DFT results

| compound | space group | system | functional | remark | result | experiment |
|---|---|---|---|---|---|---|
| Ba4TiIr2O12 | R-3m | - | PBE0 | - | calculated minimum direct energy gap 2.67 eV; density 7.56 g/cm3; decomposition energy ΔE_d (compound minus competing phases) 3 meV atom⁻¹ | - |
| La2NiSnS6 | Pmn21 | - | r²SCAN+rVV10 | - | net magnetic moment μ 0.0 μ_B/atom | - |
| ZrNiSi | Pnma | (201) surface, no spin | r2SCAN | - | γ_surf 2.3 J/m² | - |
| B2SO6 | Ibam | - | HSE06 | - | calculated E_g 8.9 eV | - |
| VBe3 | Pm-3m | - | r2SCAN | - | density 3.43 g/cm3; decomposition energy ΔE_d (compound minus competing phases) 96 meV atom⁻¹; E_coh 4.14 eV per atom; D(E_F) 0.33 per eV per atom | - |
| Bi2AlO5 | Pmc21 | nonmagnetic calculation | r²SCAN+U+rVV10 | - | formation energy from the elements -1.9 eV per atom | - |
| V3GaC2 | P63/mmc | - | r2SCAN | - | formation energy from the elements -0.6 eV per atom | - |
| LaCuO3 | Pnma | - | a study of an altermagnet's splitting in HSE06 (with r²SCAN+U's k-mesh correction) | from a coarse k-mesh | HSE06 mean altermagnetic band splitting 0.023 eV | - |
| Ca3GeS2 | Cmcm | - | the RPA on formation and cohesion (on r²SCAN's orbitals) | - | RPA-calculated E_form -1.80 eV per atom; RPA cohesive energy 4.13 eV per atom | - |
| LuO | Fm-3m | - | r2SCAN | - | formation energy from the elements -2.8 eV per atom | - |
| NaAgSe | P4/nmm | - | HSE06 | - | calculated E_g 0.9 eV | - |
| Rb3Cu2O5 | Cmcm | - | r²SCAN+U | - | density 3.56 g/cm3; decomposition energy ΔE_d (compound minus competing phases) 152 meV atom⁻¹ | - |
| Rb8Ba6Lu6PdTe7O42 | R-3 | - | r2SCAN | - | volume 14 Å³ per atom | - |
| GeMo2O7 | Cmmm | - | r²SCAN+rVV10 | - | density 5.04 g/cm3; decomposition energy ΔE_d (compound minus competing phases) 259 meV atom⁻¹; E_coh 5.40 eV per atom; D(E_F) 0.25 per eV per atom | - |
| TiMnSi2 | Cmmm | no spin | r2SCAN | - | calculated E_g 0.0 eV | - |
| FeSb | Pbcm | - | r2SCAN | - | density 7.98 g/cm3; E_coh 3.52 eV per atom; D(E_F) 0.508 per eV per atom | FeSb (hexagonal, P63/mmc): density 8.05 g/cm³ (X-ray diffraction) |
| FeCrTe5 | P21/c | - | r²SCAN+rVV10 | - | density 6.73 g/cm3; decomposition energy ΔE_d (compound minus competing phases) 31 meV atom⁻¹; D(E_F) 0.22 per eV per atom | - |
| Nb3SbS6 | R3m | - | r²SCAN+rVV10 | - | volume 21 Å³ per atom | - |
| Nb4SiC2 | Cmcm | - | r2SCAN | - | volume 14 Å³ per atom | - |
| Ca2PtGeP4 | P1 | - | r2SCAN | - | density 4.67 g/cm3; decomposition energy ΔE_d (compound minus competing phases) 64 meV atom⁻¹; E_coh 4.30 eV per atom | - |
| Sr3Fe2B4C4AsP | Pcca | - | r2SCAN | - | maximum local magnetic moment 2.82 Bohr magnetons; μ_0M 0.00 T; modulus of the electron spin polarization P(E_F) 0.00 %; energy by which FM order is favored over the best competing order -234 meV per magnetic atom | - |
| Rb3MnGa2O6(OH)4 | P2 | - | HSE06 | - | calculated minimum direct energy gap 1.73 eV; calculated energy gap including spin-orbit interaction 1.73 eV | - |
| Nd2PdPb | Pnma | - | r2SCAN | - | density 8.72 g/cm3; decomposition energy ΔE_d (compound minus competing phases) 49 meV atom⁻¹; D(E_F) 0.61 per eV per atom | - |
| Mn3AlAs3 | Cmcm | - | r²SCAN+rVV10 | - | maximum local magnetic moment 3.37 Bohr magnetons; μ_0M 0.26 T; modulus of the electron spin polarization P(E_F) 13 %; energy by which FM order is favored over the best competing order -20 meV per magnetic atom | - |